* reaction HI* → H* + I* on Rh(111) precovered with 1.3 hfac per nm², 1.57 nm² cell, hfac: hexafluoroacetylacetonate: RPBE//rev-vdW-DF2 (remark: any barrier to entering the layer is left out; the saddle is mainly another motion than the bond's breaking) ETS − E(gas-phase reactant) -0.06 eV
* SiH4* → SiH3* + H* on Ni/Si-terminated NiSi(111) with 1.9 (Cp) per nm² already adsorbed, slab cell with a surface area of 1.54 nm²: rev-vdW-DF2 (remark: this method missed its lab check on clean surfaces' barriers; the surface itself rearranges; any barrier to entering the layer is left out) ETS − E(gas-phase reactant) -0.24 eV
* reaction Ru(Me-amd)2(CO)2* → Ru(Me-amd)2(CO)* + CO* on Ru(10-15) precovered with 5.9 NH per nm², 1.69 nm² cell, Me-amd: N,N'-dimethylacetamidinate: rev-vdW-DF2 (remark: this method missed its lab check on clean surfaces' barriers; the layer rearranges into a higher form than its reference, and a lower one may exist; the search may have missed a lower arrangement of the layer; any barrier to entering the layer is left out) ETS − E(gas-phase reactant) -2.55 eV
* reaction WF6* → WF5* + F* on Si-terminated tetragonal WSi2(112) precovered with 3.2 N(CH3)2 per nm², slab cell with a surface area of 1.24 nm²: rev-vdW-DF2 (remark: this method missed its lab check on clean surfaces' barriers; any barrier to entering the layer is left out) ETS − E(gas-phase reactant) -0.71 eV
* dissociation of adsorbed RuCl4 into RuCl3* and Cl* on Al-terminated RuAl(100) bearing 4.7 C2H5 per nm², slab cell with a surface area of 1.07 nm²: r²SCAN+rVV10//rev-vdW-DF2 (remark: the same calculation in rev-vdW-DF2 missed its lab check on clean surfaces' barriers; the barrier may be too high, as the path starts above the reactants' lowest state; the layer rearranges into a higher form than its reference, and a lower one may exist; may be bound too weakly, as this method favours another spin) ETS − E(gas-phase reactant) -3.80 eV, coverage-induced shift of the transition-state energy from its clean-surface value, both relative to the gas phase 2.67 eV
* the reaction (CH3)2NNH2* → N(CH3)2* + NH2* on Mo(110) precovered with 1.7 C6H6 per nm², 1.75 nm² cell: rev-vdW-DF2 (remark: this method missed its lab check on clean surfaces' barriers; any barrier to entering the layer is left out) ETS − E(gas-phase reactant) -1.13 eV
* reaction Pt(CH3)2(CO)2* → Pt(CH2)(CH3)(CO)2* + H* on Si-terminated PtSi(011) (axes b < a < c) precovered with 2.5 H per nm², slab cell with a surface area of 1.58 nm²: RPBE//rev-vdW-DF2 ETS − E(gas-phase reactant) 1.31 eV, coverage-induced shift of the transition-state energy from its clean-surface value, both relative to the gas phase 0.69 eV
* Ti(CH3)Cl3(ads) → Ti(CH2)Cl3(ads) + H(ads) on C54 TiSi2(111) (Si termination, CH3 precoverage 8.8 nm⁻²), slab cell with a surface area of 1.36 nm²: RPBE//rev-vdW-DF2 (remark: the surface itself rearranges; the layer rearranges into a higher form than its reference, and a lower one may exist; may include a further rebuilding of the surface) ETS − E(gas-phase reactant) 3.97 eV
* Rh(CH2CHCH2)(CO)2(ad) → Rh(CH2CHCH)(CO)2(ad) + H(ad) on Al/Rh-terminated RhAl(110) precovered with CH3CH(CH2)CH3 at 2.0 × 10¹⁴ cm⁻², slab cell with a surface area of 1.01 nm²: optB88-vdW//rev-vdW-DF2 (remark: the same calculation in rev-vdW-DF2 missed its lab check on clean surfaces' barriers; the barrier may be too high, as the path starts above the reactants' lowest state) ETS − E(gas-phase reactant) -2.02 eV, coverage-induced shift of the transition-state energy from its clean-surface value, both relative to the gas phase -0.32 eV
* SiH3N(CH3)2* → SiH2N(CH3)2* + H* on Co/Si-terminated CoSi(100) with 1.9 (Cp) per nm² already adsorbed, slab cell with a surface area of 1.56 nm²: RPBE//rev-vdW-DF2 ETS − E(gas-phase reactant) -0.37 eV
* the reaction NiCp(NO)* → Ni(Cp)* + NO* on Al/Ni-terminated NiAl(110) precovered with 3.0 (Cp) per nm², 1.64 nm² cell: rev-vdW-DF2 (remark: this method missed its lab check on clean surfaces' barriers; any barrier to entering the layer is left out) ETS − E(gas-phase reactant) -0.67 eV
* reaction Ir(EtCp)(cod)* → Ir(cod)* + (EtCp)* on Ir(211) precovered with 1.1 (EtCp) per nm², 1.82 nm² cell, cod: 1,5-cyclooctadiene: optB88-vdW//rev-vdW-DF2 (remark: the same calculation in rev-vdW-DF2 missed its lab check on clean surfaces' barriers; the barrier may be far too high, as the path may not begin at the reactant's lowest pose; the layer rearranges into a higher form than its reference, and a lower one may exist; the search may have missed a lower arrangement of the layer; the path may rise further; any barrier to entering the layer is left out; only an estimate, as no saddle converged) ETS − E(gas-phase reactant) -0.71 eV
* reaction Al(CH3CH(CH2)CH3)3* → Al(CH3CH(CH2)CH3)2* + CH3CH(CH2)CH3* on Al/Sc-terminated Al3Sc(111) precovered with 2.5 CH3CH(CH2)CH3 per nm², slab cell with a surface area of 2.03 nm²: optB88-vdW//rev-vdW-DF2 (remark: the same calculation in rev-vdW-DF2 missed its lab check on clean surfaces' barriers; any barrier to entering the layer is left out) ETS − E(gas-phase reactant) -1.12 eV
* reaction Cu(dmap)2* → Cu(dmap)* + dmap* on Al/Cu-terminated θ-CuAl2(101), dmap: 1-dimethylamino-2-propoxide: r²SCAN+rVV10//rev-vdW-DF2 (remark: the same calculation in rev-vdW-DF2 missed its lab check; it probably has a faster way to split) ETS − E(gas-phase reactant) -4.10 eV
* Mo(PF3)6* splitting into Mo(PF3)5* and PF3* on the (112) facet of tetragonal MoSi2, Si-terminated, with 2.4 Cl per nm² preadsorbed, slab cell with a surface area of 1.65 nm²: RPBE//rev-vdW-DF2 ETS − E(gas-phase reactant) 2.11 eV, coverage-induced shift of the transition-state energy from its clean-surface value, both relative to the gas phase 0.14 eV
* HF(ads) → F(ads) + H(ads) on NbSi2(10-12) (Si termination) with 16.3 F nm⁻² preadsorbed, slab cell with a surface area of 1.53 nm²: rev-vdW-DF2 (remark: this method missed its lab check on clean surfaces' barriers; the layer has a lower arrangement that the search missed; the barrier may be too high, as the path starts above the reactants' lowest state; the surface itself rearranges; the layer rearranges into a higher form than its reference, and a lower one may exist; may include a further rebuilding of the surface) ETS − E(gas-phase reactant) 0.95 eV, coverage-induced shift of the transition-state energy from its clean-surface value, both relative to the gas phase 1.01 eV
* NiCl2(ads) → NiCl(ads) + Cl(ads) on NiSi2(111) (Si termination, I precoverage 6.1 nm⁻²), slab cell with a surface area of 1.15 nm²: r²SCAN+rVV10//rev-vdW-DF2 (remark: the same calculation in rev-vdW-DF2 missed its lab check on clean surfaces' barriers; any barrier to entering the layer is left out; further bonds break past the saddle) ETS − E(gas-phase reactant) -2.67 eV
* reaction AlH(CH3)2* → AlH(CH3)* + CH3* on Al-terminated γ-TiAl(110) precovered with 8.8 Cl per nm², slab cell with a surface area of 1.37 nm²: RPBE//rev-vdW-DF2 (remark: the layer has a lower arrangement that the search missed; the surface itself rearranges; counts from the reactant's rearranged layer; the top may be too high, as its layer is in a higher form than the reactant's; the search may have missed a lower arrangement of the layer; may include a further rebuilding of the surface; the layer is metastable) ETS − E(gas-phase reactant) 0.59 eV
* adsorbed SiH3CH3 splitting into adsorbed CH3 and adsorbed SiH3 on the Si-terminated (111) facet of CoSi2, precovered with 6.3 CH2CHCH2 nm⁻², slab cell with a surface area of 1.12 nm²: optB88-vdW//rev-vdW-DF2 (remark: the same calculation in rev-vdW-DF2 missed its lab check on clean surfaces' barriers; the barrier may be too high, as the path starts above the reactants' lowest state; a structure isn't fully relaxed; the surface itself rearranges; the layer rearranges into a higher form than its reference, and a lower one may exist; the search may have missed a lower arrangement of the layer; the barrier may be too low, as DFT didn't follow the whole path) ETS − E(gas-phase reactant) 2.85 eV